First-principles data

compound	space group	method	computed minimum direct band gap [eV]
NaCuMnCl$_6$	P312	HSE	0.78